Simulation summary

Formula; Symmetry; Case; Theory; Remark; Base-10 logarithm of the diffusivity D (m²/s) at 100 °C; Base-10 logarithm of the diffusivity D (m²/s) at 400 °C; Base-10 logarithm of the diffusivity D (m²/s) at 800 °C; Effective activation energy of diffusivity, −kB d(ln D)/d(1/T), at 400 °C [eV]; Common logarithm of the diffusion frequency factor D₀ in m²/s at 400 °C
MoN; Pnma; B hopping between interstitial positions, ground state B_N with the N atom pushed out, slow axis [100]; PBEsol + harmonic transition-state theory on rescaled r2SCAN geometries and vibrations; "not checked against measurements; most of the impurity would be trapped at vacancies, so a measured diffusivity would be lower"; -41.5; -25.8; -18.6; 2.60; -6.3
Ni3Si; Pm-3m; I hopping between interstitial positions, host Si pushed off its site and replaced by I in the relaxed initial state; PBEsol + harmonic transition-state theory on rescaled r2SCAN geometries and vibrations; "not checked against measurements; the lowest interstitial has a host atom off its site, which may take a high barrier to reach; the whole cell distorts with the interstitial, so it may depend much on the cell's size; the small cell strains the interstitial, raising its energy; the small cell strains the saddle, raising its energy; one saddle of the network is mostly a move of host atoms, with an assumed prefactor; a lower path may have been missed; most of the impurity would be trapped at vacancies, so a measured diffusivity would be lower; reaching this path from the most stable site may cost more"; -35.0; -23.0; -17.5; 1.98; -8.2
TaN; P-6m2; Cl hopping between interstitial positions, in its stable configuration Cl displaces N and occupies its site, along [001], where diffusion is fastest; r2SCAN + harmonic transition-state theory; "not checked against measurements; the small cell strains the interstitial, raising its energy; the small cell strains the saddle, raising its energy; a lower path may have been missed; most of the impurity would be trapped at vacancies, so a measured diffusivity would be lower; reaching this path from the most stable site may cost more"; -62.7; -37.8; -26.2; 4.13; -6.8
Nb2N; P-31m; Cl migration by the interstitial mechanism, at rest Cl takes a site of N and pushes that atom out, in the fastest direction, within the (001) plane; r2SCAN + harmonic transition-state theory; "not checked against measurements; the lowest interstitial has a host atom off its site, which may take a high barrier to reach; in the undisturbed crystal it would dissolve less, bind to vacancies more strongly and perhaps move faster; the small cell strains the saddle, raising its energy; most of the impurity would be trapped at vacancies, so a measured diffusivity would be lower; reaching this path from the most stable site may cost more"; -20.3; -14.5; -11.8; 0.96; -7.3